## CuBr, sheet, on the lattice of CuI
GGA-PBEsol results
calculated E<sub>g</sub>^dir: 1.475 eV

## WTe<sub>2</sub>, 2D sheet, +3% uniaxial strain along a shortest lattice vector, other dimensions held
SCAN results
electron affinity: 3.86 eV